Calculated properties

formula	symmetry	case	method	remark	result
RuIn2	No. 123	neutral Ru vacancy, 24-atom host supercell	AM05	-	density of electronic states g(E) within roughly 0.4 eV on either side of the Fermi level 0.496 states/eV per atom
(110) Zr4ZnIn surface	No. 12	t_film = 7.2 Å	HSE	-	density of electronic states g(E) within roughly 0.2 eV on either side of the Fermi level 0.585 states/eV per atom
TaNb2WS8	No. 187	neutral Ta vacancy, 48-atom host supercell	r²SCAN+SOC	-	density of electronic states g(E) within roughly 0.4 eV on either side of the Fermi level 0.493 states/eV per atom
ordered CdGeP0.5As0.5Bi	No. 5	-	r²SCAN	doubtful: it includes the strain energy of another functional's geometry	formation energy referenced to the C2 phases of Cd2Ge2PAs3 and Cd2Ge2PBi3 37.81 meV atom⁻¹
(100) BaAu2Sn2 surface	No. 129	t_film = 7.1 Å	GGA-PBEsol	doubtful	density of electronic states g(E) within roughly 0.2 eV on either side of the Fermi level 0.727 states/eV per atom
Hf4InN3	No. 194	-	r²SCAN	-	cell parameter a 3.210 Å; c 25.34 Å
LaRuZn	No. 189	-	r²SCAN	-	mean atomic volume 20.0 A^3/atom
(100) ordered AgTe0.5S0.5 surface	No. 36	t_film = 4.4 Å	HSE12s	doubtful: this k-mesh is coarse for a metal	ionization potential (IP) 5.59 eV
PtNiCuAl	No. 47	neutral H interstitial, 32-atom host supercell	HSE	-	density of electronic states g(E) within roughly 0.4 eV on either side of the Fermi level 0.202 states/eV per atom
Mg2HfO4	No. 141	neutral antisite Mg on the Hf sublattice, 28-atom supercell, referenced to the pure elements	MACE-MPA-0 (machine-learned potential)	-	formation energy E_f 5.07 eV
LaCu5	No. 216	-	HSE	-	density of electronic states g(E) within roughly 0.4 eV on either side of the Fermi level 0.370 states/eV per atom
Ag3Cu2	No. 129	-	AM05	doubtful: it includes the strain energy of another functional's geometry	formation energy per atom 0.04 eV/atom
FeIr2Ni8	C2/m	(110) surface, 3.4 Å film	HISS	-	magnetic moment 1.24 μ_B/atom
Fe5Ir	Cmmm	(010) surface, 8.6 Å film	r²SCAN	-	density of electronic states g(E) within roughly 0.2 eV on either side of the Fermi level 0.798 states/eV per atom; maximum local spin moment 3.318 μB
(11-20) ordered Mg0.5Cd0.25Hg0.25Se surface	No. 156	t_film = 6.4 Å	HSE	-	⟨dNN⟩ 2.553 Å; separation of the film's two opposite outermost atomic planes 4.707 Å; minimum distance between any two atoms 2.487 Å
(001) Ti3W surface	No. 63	t_film = 8.8 Å	vdW-DF-cx	doubtful: it includes the strain energy of another functional's geometry	surface energy per unit area 2.29 J m-2
(11-20) KLiTlSb surface	No. 160	t_film = 4.7 Å	DFT-LDA	doubtful: it includes the strain energy of another functional's geometry	surface energy per unit area 0.41 J m-2
Ca2Pt2Ge	Fdd2	-	GGA-PBEsol	-	compression modulus 79 GPa
HfNi2ZnAl4	No. 139	W-on-Hf substitution, substituted fraction x = 1/4	optB88-vdW	-	density of electronic states g(E) within roughly 0.4 eV on either side of the Fermi level 0.323 states/eV per atom
(100) TaVO5 surface	No. 85	t_film = 3.4 Å	HSE	doubtful: the cell's symmetry or starting geometry may have kept it from a lower structure	electron affinity χ 5.73 eV
BiTe2	No. 12	two-dimensional structure, 1-layer	MACE-MPA-0+D3(BJ) (machine-learned potential)	-	formation energy per atom 0.09 eV/atom
InGaSSe2	No. 160	two-dimensional structure, 1-layer	PET-OMat-S+D3(BJ) (machine-learned potential)	-	formation energy per atom -0.54 eV/atom
SnGe3Se4S4	P1	-	r²SCAN+D3(BJ)	-	density 3.983 g/cc; ⟨dNN⟩ 2.292 Å; cell parameter a 6.202 Å; lattice constant b 6.215 Å; c 8.566 Å; average nearest-neighbor distance around Ge (CN = 4) 2.288 Å
CsRbTlBi	Imm2	(010) surface, 9.4 Å film	HISS	-	theoretical band-gap energy 0.26 eV
ScRu2Ge2	I4/mmm	-	r²SCAN	-	density of electronic states g(E) within roughly 0.4 eV on either side of the Fermi level 0.516 states/eV per atom
LaAg2SnGe	No. 107	Ga-on-Ge substitution, substituted fraction x = 1/5	r²SCAN	-	density of electronic states g(E) within roughly 0.4 eV on either side of the Fermi level 0.283 states/eV per atom
MnNiSe4	No. 12	-	HSE	doubtful	maximum local spin moment 3.526 μB
1T-palladium diselenide	-	neutral Pd vacancy, 27-atom host supercell	r²SCAN	-	density of electronic states g(E) within roughly 0.4 eV on either side of the Fermi level 0.431 states/eV per atom
ordered CuAl0.75Ga0.25Se0.5Te1.5	No. 1	-	r²SCAN	-	theoretical band-gap energy 0.24 eV
CuNb2O6	-	(100) film, about 11 Å thick (on the ordered crystal's own axes), with Se for the outermost O	N12	-	E_vac − EF 5.10 eV
Fe6Co3Pt4Ni3	Cmmm	Al substituting for Fe (next to 2 Co, 4 Fe, 2 Ni and 4 Pt), 1 in 12	SOGGA11	doubtful: it includes the strain energy of another functional's geometry	substitution energy -1.31 eV
Bi2PoSe2	No. 160	two-dimensional structure, 1-layer	r²SCAN+rVV10	-	conduction-band effective mass 0.09 m_e